DFT results

With DFT-HSE06, we obtain for a neutral Zn vacancy (site 1 of 3) in Sr2CaZn9 in C2/m (36-atom cell, from the pure elements) (remark: doubtful: it includes the strain energy of another functional's geometry) a defect formation enthalpy ΔH_f of 1.14 eV.

Calculations on the (11-20) surface of Ti4InSbN2 in P-6m2 (7.9 Å film) with DFT-HSE06 (remark: doubtful: it includes the strain energy of another functional's geometry) yield a surface energy γ of 1.51 J/m².